Simulation summary

r2SCAN predicts that Si replacing Al at the θ-CuAl2(001)/WC-type TaN(0001) coincidence interface (Al-terminated CuAl2, Ta-terminated TaN) (solute coverage 1 atom per 1.08 nm², 3:15 coincidence cell, 15° rotation, TaN strained 0.1% and -3.7%) (remark: not checked against measurements; an idealized interface, with no sites tried inside the TaN; may depend strongly on the coverage; the host has moments that may be an artifact; the conductor would break within itself first; the fracture surfaces are metastable) has an E_seg at the TaN fracture surface vs. a bulk CuAl2 substitutional site (negative = bound) of -1.10 eV.
r²SCAN+rVV10 gives Ag substituting for Cu at the coincidence interface of Al-terminated θ-CuAl2(001) with two sheets of graphene (one solute atom per 1.08 nm², matched at 3:20 surface cells, rotated by 15°, graphene strained by 3.5% and -0.4%) (remark: not checked against measurements; an idealized interface, with no sites tried inside the graphene) an E_seg^FS, substitutional solute from bulk CuAl2 to the CuAl2 fracture surface (negative = bound) of -0.39 eV.